Crystal & Symmetry & System & Method & Result \\
\hline
wurtzite GaN & P63mc & Sc on Ga's site next to interstitial N, charge +1, spin 1, about Cs symmetry, nucleus: Ga with 4 N at 1.90 to 1.93 Å, 1.93 Å from the atom with the most spin & HSE & nuclear quadrupole coupling constant (NQCC) of gallium-69 42.2 MHz; EFG asymmetry (V_xx − V_yy)/V_zz 0.21; site spin magnetisation (Voronoi-cell integration) 0.039 electrons; atomic s spin population ρ_s (PAW sphere) 0.005 electrons; PAW-sphere p spin population of the atom 0.032 electrons; d-orbital spin population in the atom's PAW sphere 0.014 electrons \\
β-Ga2O3 & #12 & Ga-site Ca (CaGa), charge 0, spin 1/2, on the Ga site with 6 O at a mean 2.00 Å, about C1 symmetry, nucleus: Ga with 6 O at 1.94 to 2.07 Å, 2.07 Å from the atom with the most spin & HSE & nuclear quadrupole coupling constant (NQCC) of gallium-69 15.4 MHz; EFG asymmetry (V_xx − V_yy)/V_zz 0.70; site spin magnetisation (Voronoi-cell integration) -0.005 electrons; atomic s spin population ρ_s (PAW sphere) -0.003 electrons; PAW-sphere p spin population of the atom -0.005 electrons \\